compound  symmetry  system  experiment  functional  remark  ionisation energy [eV]
arsenic selenide  R-3m, #166  (0001)-oriented surface  -  r²SCAN+D4  -  5.40
orthorhombic LGSe  -  (010)-oriented surface  -  r2SCAN meta-GGA  -  6.31
NiAsO3  P-31m, #162  (0001)-oriented surface  -  r²SCAN+U  -  5.86
Al5Sb3Te3  Cm, #8  (010)-oriented surface  -  r2SCAN meta-GGA  -  5.34
Cs2HgAsI6  Fm-3m  (111) surface  -  r²SCAN+rVV10  -  5.64
orthorhombic BaCl2  Pnma  (011) surface  -  r2SCAN meta-GGA  -  7.31
SnIn3I5  P212121, #19  (011)-oriented surface  -  r²SCAN+rVV10  -  5.35
ZrMoO5  C2/c  (100) surface  -  r2SCAN meta-GGA  -  7.55
potassium tritelluride  Cmc21, #36  (110)-oriented surface  -  r²SCAN+rVV10  -  4.56
NbBa2TlO6  C2/m, #12  (11-2)-oriented surface  -  r2SCAN meta-GGA  -  5.40
VSnO4  I41md, #109  (100)-oriented surface  -  r2SCAN meta-GGA  -  5.38
Cs3Nd(PO4)2  P21/m  (100) surface  -  r2SCAN meta-GGA  4f levels left out  3.81
β-V2O5  P21/m  (001) surface  -  r²SCAN+D4  -  9.09
Al2SiTe  I-42d, #122  (110)-oriented surface  -  r²SCAN+rVV10  -  5.15
rocksalt barium telluride  Fm-3m, #225  (100)-oriented surface  BaTe (cubic, Fm-3m): ionisation energy = 4.8 eV (298 K, photoelectric threshold)  r2SCAN meta-GGA  -  4.51
Y2(CN2)3  R-3c  (01-12) surface  -  r2SCAN meta-GGA  -  6.18
BiTaO4  P-1  (010) surface  -  r2SCAN meta-GGA  -  5.79
Pb3Sr9O2  P-3m1, #164  (01-12)-oriented surface  -  r2SCAN meta-GGA  -  2.00
InGeSe3  R-3, #148  (0001)-oriented surface  -  r²SCAN+rVV10  -  6.13
V2YGdO8  I-4m2, #119  (100)-oriented surface  -  r²SCAN+U  -  7.54
yttrium oxyorthogermanate  C2/c, #15  (20-1)-oriented surface  -  r²SCAN+rVV10  -  6.63
Nd2Te4O11  C2/c, #15  (001)-oriented surface  -  r2SCAN meta-GGA  4f levels left out  5.77
AgLaTe2  P21/c, #14  (11-1)-oriented surface  -  r2SCAN meta-GGA  -  5.24
NbO(AsO4)  P4/n  (001) surface  -  r²SCAN+rVV10  -  9.34